At the DFT-r2SCAN level, In2ZnY3 (space group P4/mmm) shows a H2 uptake by weight in the first reaction step of 0.36 %.